Simulation summary

compound, space group, method, result
CaMg₁₄Zr, "P6̄m2, #187", r²SCAN, imaginary part of the interband dielectric function at 0.5 eV 159; imaginary part of the interband dielectric function at 0.75 eV 77; imaginary part of the interband dielectric function at 1 eV 54; imaginary part of the interband dielectric function at 1.25 eV 41; imaginary part of the interband dielectric function at 1.5 eV 32; imaginary part of the interband dielectric function at 2 eV 17
Cs₃Rb₂KH₆, "C2/m, #12", r2SCAN+rVV10 shifted to the HSE06 gap, refractive index in the long-wavelength limit 1.67; ε_inf 2.78; n at 589 nm 1.72; birefringence Δn at long wavelengths 0.003; optical birefringence at 589 nm 0.003; νd 16